Simulation summary

| Compound | Symmetry | Case | Method | Remark | Result |
|---|---|---|---|---|---|
| Ca/Ge co-doped rocksalt AlN with 8.33% Ca and 8.33% Ge on the cation sites | - | fully relaxed Al₄₀Ca₄Ge₄N₄₈ supercell, one special quasi-random structure | DFT-PBEsol | the same calculation in r2SCAN+rVV10 missed its lab check | relative energy with respect to the wurtzite phase 255.5 meV per formula unit |
| 4-atom Ir cluster on the bare m-HfO₂(1̄11) surface | - | without surface reaction | rev-vdW-DF2 | the same calculation in r2SCAN+rVV10 missed its lab check | energy of the heaped or upright form less the flat-lying form -0.15 eV |
| Si₃N₄ glass | - | reaction Si-N + HF → Si-F + H-N of one molecule with one Si-N bond, single typical site: bond length 1.75 Å, Si under attack with 4 N neighbors, departing N with 3 Si neighbors and angles to the bond of 113° and 123° | PBE0-D3(BJ) on r2SCAN+rVV10 geometries | a learned potential made the glass; the molecule splits at another bond first; the attacked bond doesn't fully break | calculated cell bandgap at the Γ point after the reaction 5.13 eV |
| a-InGaO (In:Ga = 1:1) | - | O atom (bonded to 3 In and 1 Ga; 3.50 Å from the defect) at an O vacancy (charge 0; the missing O was bonded to 2 In and 1 Ga; nearest metals In at 1.6 Å, In at 1.8 Å, Ga at 2.2 Å, Ga at 3.6 Å and Ga at 3.7 Å) | LAK on r2SCAN geometries | such values missed their lab check; a learned potential made the glass | ¹⁷O QCC (C_Q) -2.19 MHz |
| ScZn₁₂ | I4/mmm | DFT-r2SCAN optimised crystal structure | LAK + Boltzmann transport with a constant mean free path | the same calculation in r2SCAN missed its lab check; the mean Hall coefficient's sign depends on the scattering that is assumed | normal Hall coefficient at 295 K (low field along a, negative for n-type conduction) -0.979 ×10⁻¹⁰ m³/C; RH (ordinary, B → 0, B ∥ c, T = 295 K, negative if electron-like) 4.25 ×10⁻¹⁰ m³/C; direction-averaged initial slope dρ_H/dB of the ordinary Hall resistivity at 295 K (negative if electron-like) 0.766 ×10⁻¹⁰ m³/C |
| Ge(100)-(2×1):H with one H per dimer atom | - | reaction GeCl4 → GeCl3* + Cl*, surface cell area 1.28 nm² | optB88-vdW//r2SCAN+rVV10 | r2SCAN+rVV10 missed its lab check on barriers; from a constrained structure, not a true saddle | ETS − EIS, with the adsorbed state as initial state (IS) 0.81 eV; ETS relative to the separated reactants 0.35 eV |
| MoSi₂ | I4/mmm | freestanding (101) thin film (t = 2.96 nm), 30-atomic-layer slab, both surfaces Si-terminated, unrelaxed spacing of 0.99 Å to the subsurface Mo layer, T = 300 K, transport along [010] | DFT-r2SCAN | not checked against measurements | width-normalised ballistic conductance for a chemical potential shift of -0.2 eV 11.0 G₀/nm; width-normalised ballistic conductance for a chemical potential shift of -0.1 eV 9.97 G₀/nm; width-normalised ballistic conductance for a chemical potential shift of +0.1 eV 8.71 G₀/nm; width-normalised ballistic conductance for a chemical potential shift of +0.2 eV 7.21 G₀/nm |
| (Mg, Mo)-codoped w-AlN with Mg on 25% and Mo on 8.33% of cation sites | - | fully relaxed Al₃₂Mg₁₂Mo₄N₄₈ supercell, one special quasi-random structure | DFT-HSE06 | this method missed its lab check | calculated E_gap (counting any defect levels) 1.20 eV |
| the gas-phase dissociation GeMe3Et⁺ → GeMe3 + C2H5⁺ | - | - | ωB97M-V//ωB97X-D3(BJ) | not checked against measurements | 0 K dissociation energy 2.76 eV |
| α-quartz SiO2 | P3221 | S on O's site next to a vacancy of O, net spin 1 μB at charge -1 and 0 μB at charge -2, in a metastable form at charge -1 | DD-r2SCAN + one-dimensional multiphonon theory with HSE06 coupling | the same atoms are lower as another defect; it has rearranged away from the named sites; one vibration describes it poorly; the carrier changes its orbital on the way; the repulsion is overstated; such values missed their lab check badly, and real capture can be far faster | electron capture cross section by direct multiphonon emission at 300 K for the defect in charge state -1 3.4e-22 cm² |
| self-trapped holes (a peroxide at charge +2) in amorphous In-Ga-Zn oxide (In:Ga:Zn = 2:1:1) | - | on atoms within a few Å of an O site at the top of the valence band, originally bonded to Zn at 1.98 Å, In at 2.15 Å, In at 2.17 Å, In at 2.32 Å | DFT-r2SCAN | a learned potential made the glass; not checked against measurements, and a related check on crystals missed; a single hole may be bound too weakly; one site in one model; a lower form of another sort isn't counted; the holes would rather be in the valence band | defect correlation energy U_eff -0.93 eV |
| HF/β-Ga₂O₃(010) (reconstructed, initially bare, HF coverage 15.3 nm⁻²) | - | removal of one surface atom as GaF3(g), 1.37 nm² supercell | r2SCAN+rVV10 | not checked against measurements; a rebuilt layer, which a real surface needn't reach; an upper bound | energy cost of removal at the easiest site found, with any ligands abstracted from the surface 3.01 eV |
| elementary step SiCl₂F* → SiCl₂* + F* on the Ni-terminated (100) surface of δ-Ni₂Si (axes b < a < c) | - | - | r2SCAN+rVV10//rev-vdW-DF2 | not checked against measurements | ΔE of reaction with adsorbates at infinite separation 0.51 eV |
| Al₃Sc | Pm3̄m | freestanding (111) thin film (t = 0.71 nm), 3 layers of atoms, upper face decorated with ordered nitrogen adatoms (3.5 nm⁻²), J ∥ [101̄], T = 300 K, decomposed by projected weight in spheres around the atoms | DFT-r2SCAN | - | ballistic conductance projected onto the N adsorbate, normalized to the total 3.9 %; layer-resolved ballistic conductance fraction (layer 1 from the top, mixed Al–Sc plane) 25.6 %; layer-resolved ballistic conductance fraction (layer 2 from the top, mixed Al–Sc plane) 35.6 %; layer-resolved ballistic conductance fraction (layer 3 from the top, mixed Al–Sc plane) 34.9 % |
| InGaZnO₄ in the amorphous phase | - | O atom (neighbours Ga at 1.90 Å (which has 4 O), Zn at 1.92 Å (4 O), Zn at 1.96 Å (4 O), In at 2.62 Å (5 O); 2.5 Å from the defect) at interstitial H (charge -1; as H on metal; nearest metals Zn at 1.7 Å, Ga at 1.7 Å, Zn at 2.7 Å, Ga at 3.2 Å and Ga at 3.2 Å) | HSE06 ΔSCF on r2SCAN geometries | not checked against measurements; a learned potential made the glass; usually not the lowest form at this charge; without the cell's charged background, about 0.2 eV higher per unit of positive charge | O 1s core-level shift (CLS) from the mean O binding energy in the pristine film -0.30 eV |
| SiF₂(NH₂)⁺ + NH₂ + 2e⁻ channel in electron ionization of gas-phase SiF₂(NH₂)₂ | - | - | CCSD(T)//ωB97X-D3(BJ) | not checked against measurements | thermochemical threshold at 0 K 12.58 eV |